First-principles data

## Ga$_5$AsSb$_4$ in R3m, no. 160
PBEsol results
density of states within about 0.2 eV of the Fermi energy: 0.035 states/eV per atom

## SrLaZnIn in F$\bar{4}$3m, no. 216, at the lattice parameters of CaLaZnIn
HSE06 results
density of states within about 0.2 eV of the Fermi energy: 0.477 states/eV per atom
average band velocity magnitude at E$_F$: 4.459 10⁵ m/s

## GaB$_2$NSb$_2$ in P3m1, no. 156
PBEsol results
density of states within about 0.2 eV of the Fermi energy: 0.095 states/eV per atom
Voigt–Reuss–Hill shear modulus: 67.59 GPa
Young's modulus E in the Hill approximation: 166.6 GPa
C$_{11}$: 203.8 GPa
C$_{12}$: 61.01 GPa
C$_{13}$: 39.59 GPa

## PdAl in P213, +1.5% shear strain between [110] and [001]
SCAN results
density of states within about 0.2 eV of the Fermi energy: 0.252 states/eV per atom

## Hf2IrNi3 in R-3m
LDA (VWN) results
density of states within about 0.2 eV of the Fermi energy: 0.789 states/eV per atom

## TiAgZnAl in F$\bar{4}$3m, no. 216
PBEsol results
density of states within about 0.2 eV of the Fermi energy: 0.781 states/eV per atom
average band velocity magnitude at E$_F$: 2.487 10⁵ m/s
Voigt–Reuss–Hill shear modulus: 30.48 GPa
Young's modulus E in the Hill approximation: 84.36 GPa
C$_{11}$: 133.2 GPa
C$_{12}$: 115.1 GPa

## ZrTiCu in I4mm, no. 107
WC results
density of states within about 0.2 eV of the Fermi energy: 0.655 states/eV per atom
average band velocity magnitude at E$_F$: 3.258 10⁵ m/s

## IrAgCu$_3$ in Cm, no. 8, under biaxial strain of +3.6% in the (001) plane
r2SCAN+rVV10 results
density of states within about 0.2 eV of the Fermi energy: 0.576 states/eV per atom

## Ba$_2$Rh in P$\bar{3}$m1, no. 164
HSE06 results
density of states within about 0.2 eV of the Fermi energy: 0.594 states/eV per atom
average band velocity magnitude at E$_F$: 4.914 10⁵ m/s
Voigt–Reuss–Hill shear modulus: 4.11 GPa
Young's modulus E in the Hill approximation: 10.98 GPa
C$_{11}$: 31.61 GPa
C$_{12}$: 11.80 GPa

## YNbN$_2$ in P6$_3$/mmc, no. 194
optB88-vdW results
density of states within about 0.2 eV of the Fermi energy: 0.011 states/eV per atom

## TaFeCoSi in F$\bar{4}$3m, no. 216
HSE06 results
density of states within about 0.2 eV of the Fermi energy: 0.093 states/eV per atom
degree of spin polarisation around E$_F$: 99.50 %
Voigt–Reuss–Hill shear modulus: 108.6 GPa
Young's modulus E in the Hill approximation: 282.3 GPa
C$_{11}$: 341.6 GPa
C$_{12}$: 181.6 GPa

## Au2HgSnSeTe3 in Cm
PBEsol results
density of states within about 0.2 eV of the Fermi energy: 0.156 states/eV per atom
Voigt–Reuss–Hill shear modulus: 13.21 GPa
Young's modulus E in the Hill approximation: 36.27 GPa
Poisson's ratio (Hill): 0.373
polycrystalline longitudinal elastic wave velocity v$_l$: 2.884 km s⁻¹
polycrystalline transverse sound velocity: 1.298 km s⁻¹

## YAgAs in P6$_3$/mmc, no. 194, at the lattice parameters of YPdAs
r²SCAN results
density of states within about 0.2 eV of the Fermi energy: 0.585 states/eV per atom
polarization-averaged intraband plasma energy: 3.955 eV
unscreened plasma energy in the basal plane: 3.679 eV
Drude plasma energy ħω_p along the c axis: 4.455 eV
direction-averaged ρλ: 14.37 10⁻¹⁶ Ω m²
resistivity–mean free path product in the basal plane: 17.39 10⁻¹⁶ Ω m²

## CuTeF$_6$ in Fm$\bar{3}$m, no. 225
HSE06 results
density of states within about 0.2 eV of the Fermi energy: 0.139 states/eV per atom

## MoCr$_7$ in I4/mmm, no. 139, under biaxial strain of -2% in the (001) plane
r²SCAN results
density of states within about 0.2 eV of the Fermi energy: 0.626 states/eV per atom
E(ε) − E(0): 17.74 meV atom⁻¹
average in-plane stress (σ$_{xx}$ + σ$_{yy}$)/2 (tensile > 0): -12.14 GPa

## MgHgS2 in Pmmn
PBEsol results
density of states within about 0.2 eV of the Fermi energy: 0.113 states/eV per atom